First-principles data

Ba2Sr2Mn2TaSbO11F (space group I41, No. 80), (112) surface plane | r2SCAN | surface energy 0.90 J/m2
YFe2SiC (space group Cmcm) | PBEsol | modulus of rigidity 99 GPa | E-modulus 253 GPa
La3Ru7 (space group R-3m) | r2SCAN | average volume per atom 18.6 A^3/atom
NaTi(CN2)2 (space group R-3m) | r2SCAN | calculated smallest direct band-gap energy Eg,dir 0.83 eV